Calculated properties

Within HSE06, Sc3Hf2NbN6 (space group C2/m) is found to have a computed energy band gap of 0.00 eV.
Zn2MnTeO6 (space group C2/c) was studied in r2SCAN+U, where its computed energy band gap equals 0.87 eV.